First-principles data

## gaseous Al(C5Me5), name: (pentamethylcyclopentadienyl)aluminium
ωB97M-V//ωB97X-D3(BJ) results
positive-ion energy change on relaxing from the neutral's geometry: -0.34 eV

## gaseous AgCl(C2H4), name: chloro(ethylene)silver
ωB97M-V//ωB97X-D3(BJ) results
positive-ion energy change on relaxing from the neutral's geometry: -0.07 eV
energy change of the anion on relaxation from the neutral geometry: -0.43 eV

## gaseous NSi2H6, name: disilylaminyl radical
ωB97M-V//ωB97X-D3(BJ) results
energy of the rearranged cation relative to the cation at the neutral geometry: -4.23 eV
energy change of the anion on relaxation from the neutral geometry: -0.51 eV

## gaseous Zn(NH2), name: amidozinc
ωB97M-V//ωB97X-D3(BJ) results
positive-ion energy change on relaxing from the neutral's geometry: -0.08 eV
energy change of the anion on relaxation from the neutral geometry: -0.06 eV